formula & symmetry & case & functional & remark & result \\
\hline
cubic CsRbNaYCl$_{6}$ & #216 & -1.6% equibiaxial strain in (001) & PBEsol & - & density 3.097 g/cm³; mean distance to the nearest neighbour 2.813 Å; shortest distance from Rb to its first shell of neighbours 3.691 Å; longest distance from Rb to its first shell of neighbours 3.735 Å; strain normal to the (001) plane 0.716 % \\
orthorhombic AlB$_{3}$N$_{4}$ & #38 & - & HSE06 & - & density 3.314 g/cm³; mean distance to the nearest neighbour 1.578 Å; lattice constant a 2.661 Å; lattice constant b 6.470 Å; lattice constant c 6.720 Å; mean distance from the B site to its 4 nearest neighbours 1.607 Å \\
orthorhombic Ba$_{2}$ZnSn & #44 & - & r²SCAN & - & density 5.628 g/cm³; mean distance to the nearest neighbour 3.106 Å; lattice constant a 4.406 Å; lattice constant b 5.618 Å; lattice constant c 10.94 Å; mean distance from the Sn site to its 2 nearest neighbours 2.715 Å \\
trigonal Nb$_{2}$Sn$_{3}$S$_{6}$Se$_{4}$ & #156 & - & r2SCAN+rVV10 & - & density 5.105 g/cm³; mean distance to the nearest neighbour 2.571 Å; lattice constant a 3.613 Å; lattice constant c 30.22 Å; mean distance from the Nb site to its 6 nearest neighbours 2.575 Å \\
tetragonal PdIn$_{3}$Bi$_{3}$ & #107 & - & PBEsol & - & density 10.01 g/cm³; mean distance to the nearest neighbour 3.114 Å; lattice constant a 3.292 Å; lattice constant c 32.99 Å; mean distance from the Pd site to its 12 nearest neighbours 3.027 Å \\
rhombohedral LiNiC$_{2}$O$_{6}$ & #148 & - & r²SCAN & - & density 3.484 g/cm³; mean distance to the nearest neighbour 1.436 Å; lattice constant a 4.547 Å; lattice constant c 14.83 Å; mean distance from the Ni site to its 6 nearest neighbours 1.983 Å \\
tetragonal Hf$_{2}$FeSi & #119 & - & r²SCAN & doubtful: the cells may be in different spin or electronic states, so their differences needn't come from the stated change & density 11.07 g/cm³ \\
trigonal TaSn$_{4}$S$_{10}$ & #164 & - & rev-vdW-DF2 & - & density 4.864 g/cm³; mean distance to the nearest neighbour 2.566 Å; lattice constant a 3.620 Å; lattice constant c 29.38 Å; mean distance from the Ta site to its 6 nearest neighbours 2.527 Å \\
monoclinic Cs$_{2}$PbHfSe$_{4}$ & #10 & - & PBEsol & - & density 6.449 g/cm³; mean distance to the nearest neighbour 2.937 Å; lattice constant a 7.476 Å; lattice constant b 4.106 Å; lattice constant c 8.421 Å; β of the conventional cell 105.5 ° \\
trigonal Mo$_{2}$WSi$_{3}$C$_{6}$ & #156 & - & r²SCAN & - & density 6.390 g/cm³; mean distance to the nearest neighbour 1.934 Å; lattice constant a 3.117 Å; lattice constant c 16.44 Å; mean distance from the Mo site to its 4 nearest neighbours 2.035 Å \\
trigonal PdAu$_{3}$Sb$_{6}$ & #156 & - & PBEsol & - & density 9.920 g/cm³; mean distance to the nearest neighbour 2.812 Å; lattice constant a 4.574 Å; lattice constant c 13.19 Å; mean distance from the Sb site to its first shell of neighbours 3.039 Å \\
rhombohedral Mg$_{2}$SnGeS$_{6}$ & #146 & - & r2SCAN+D3(BJ) & - & density 3.654 g/cm³; mean distance to the nearest neighbour 2.440 Å; lattice constant a 6.299 Å; lattice constant c 17.15 Å; mean distance from the Mg site to its 3 nearest neighbours 2.506 Å \\
orthorhombic MgIr$_{2}$Sn$_{2}$ & #59 & - & r²SCAN & - & density 11.42 g/cm³; mean distance to the nearest neighbour 2.695 Å; lattice constant a 4.317 Å; lattice constant b 4.460 Å; lattice constant c 9.763 Å; shortest distance from Ir to another atom 2.661 Å \\
rhombohedral Hf$_{5}$Cr$_{2}$N$_{3}$ & #166 & - & r²SCAN & - & density 11.74 g/cm³; mean distance to the nearest neighbour 2.379 Å; lattice constant a 3.167 Å; lattice constant c 50.74 Å; mean distance from the Cr site to its 12 nearest neighbours 3.026 Å \\
monoclinic Li$_{2}$HgGeS$_{3}$Se & #8 & - & PBEsol & - & density 4.385 g/cm³; mean distance to the nearest neighbour 2.333 Å; lattice constant a 7.957 Å; lattice constant b 7.864 Å; lattice constant c 6.837 Å; β of the conventional cell 125.1 ° \\
tetragonal Na$_{2}$CdSiSe$_{4}$ & #121 & - & PBEsol & - & density 3.767 g/cm³; mean distance to the nearest neighbour 2.467 Å; lattice constant a 5.732 Å; lattice constant c 13.48 Å; mean distance from the Na site to its 4 nearest neighbours 2.825 Å \\